Computed values

* rhombohedral RuIO6 (R-3, rhombohedral): DFT-r2SCAN largest atomic moment 1.39 μB, magnetisation 0.00 T, lead of parallel spins over the best other order -53 meV per magnetic atom
* rhombohedral Mn5Se2S3 (R3m, rhombohedral): r2SCAN+rVV10 largest atomic moment 4.15 μB, magnetisation 0.00 T, lead of parallel spins over the best other order -179 meV per magnetic atom
* orthorhombic CrGeF7 (Imma, orthorhombic): r2SCAN+U+rVV10 largest atomic moment 2.40 μB, magnetisation 0.00 T, lead of parallel spins over the best other order -2 meV per magnetic atom
* Ru2O5 (C2/c): DFT-r2SCAN largest atomic moment 0.96 μB, magnetisation 0.00 T, size of the spin polarisation at Fermi level 0.0 %, lead of parallel spins over the best other order -105 meV per magnetic atom